Calculated properties

| formula | symmetry | case | functional | remark | orientationally averaged effective hole mass (harmonic average) [m_e] |
|---|---|---|---|---|---|
| Ge4Se3Te | P4mm | - | rev-vdW-DF2 | - | 0.101 |
| Pb6S3SeTe2 | C2/m | - | r²SCAN | doubtful | 0.149 |
| tungsten molybdenum oxide (W₃MoO₁₂) | #123 | - | GGA-PBEsol | doubtful: the gap is so narrow that the bands may be inverted | 1.733 |
| Pb₂SbBr | #156 | (0001) biaxial strain, ε = +1.5% | r²SCAN | doubtful | 0.908 |